With r²SCAN, we obtain for TaW3 in Cmcm a formation enthalpy of -0.09 eV/atom.
With r2SCAN+rVV10, we obtain for Mg2Te3 in C2/c a formation enthalpy of -0.76 eV/atom.
With r²SCAN, we obtain for LiNd2Si2 in P4/mbm, tetragonal a formation enthalpy of -0.67 eV/atom.
With r2SCAN+rVV10, we obtain for Rb3UPu2Se6 in C2/m, monoclinic a formation enthalpy of -1.76 eV/atom.